In2O3 (Ia-3) with Mn on 3.12% of the In sites (9.5×10²⁰ cm⁻³), periodic array of neutral dopants, site beside 6 O, at the undoped r2SCAN lattice, site symmetry 2, no spin-orbit coupling by LAK on r2SCAN geometries (remark: not checked against measurements; another form is close in energy, and other methods may prefer it) → calculated mean energy of the 2nd-lowest spin-majority impurity band within the band gap above the VB edge 1.04 eV, calculated lowest energy of the second-lowest majority-spin impurity band in the forbidden gap, measured from the valence-band maximum 1.02 eV, calculated E_top − E_VBM of the second-lowest majority-spin impurity band in the gap 1.05 eV, filling of the second-lowest majority-spin impurity band in the gap 100 %, Mn projection of the second majority-spin impurity band up from the bottom of the gap 50 %, contribution of the neighbors of Mn to the second-lowest majority-spin impurity band in the gap 39 %